DFT results

Within PET-OMAD-S (machine-learned potential), orthorhombic N2O3Zr3 (Cmcm) (-1% uniaxial strain along [001]) is found to have a volume of 14 Å³ per atom.
Within DFT (PBEsol), Pd3Ni3GeSi2 (Pm) (-1.5% uniaxial strain along [100]) is found to have a volume of 13 Å³ per atom.
Within DFT (PBEsol), Th3Au4 (R-3) is found to have a volume of 24 Å³ per atom.
LiBiZr2O6 (P4/mmm) was studied in PET-OMAD-S (machine-learned potential), where its volume equals 14 Å³ per atom.
Within r2SCAN meta-GGA, orthorhombic HfNbO8Ta2 (Imm2) (-0.8% biaxial strain in the (100) plane) is found to have a volume of 12 Å³ per atom.
Within PET-OMat-S (machine-learned potential), rhombohedral AgCrSSe (R3m) (+1% uniaxial strain along [0001]) is found to have a volume of 20 Å³ per atom.
TaNbRe2 (P2/m) was studied in PET-MAD-S 1.6 (machine-learned potential), where its volume equals 16 Å³ per atom.
Within DFT (PBE), rhombohedral MnO3Pb (R3c) (remark: not the ground state) is found to have a volume of 12 Å³ per atom.
monoclinic IrNi3Si4 (Pm) (+1.5% biaxial strain in the (010) plane) was studied in r2SCAN meta-GGA, where its volume equals 13 Å³ per atom.
Within DFT (PBEsol), rhombohedral Ag2O6TiW (R3) (at 6 GPa) is found to have a volume of 12 Å³ per atom.
orthorhombic Ba3O9Sn2Zr (Cmmm) was studied in MACE-MPA-0+D3(BJ) (machine-learned potential), where its volume equals 15 Å³ per atom.
Within PET-MAD-S 1.6 (machine-learned potential), orthorhombic Ag6GaSn (Pmm2) (+3% biaxial strain in the (001) plane) is found to have a volume of 18 Å³ per atom.